DFT results

According to DFT (r2SCAN), O trapped at a vacancy of C in Ti2CN in I41/amd (O next to 6 Ti, one N atom moved from its own site to a site of C) has a nearest O–Ti separation of 2.21 Å and an O–vacancy distance (vacancy on the nearest ideal N site) of 0.02 Å.